Simulation summary

gas-phase dissociation Si(NMe2)2(OiPr) → Si(NMe2)(OiPr) + NMe2 by PBE0-D3(BJ)//ωB97X-D3(BJ) (remark: not checked against measurements) → energy required to break the bond at T = 0 K 1.91 eV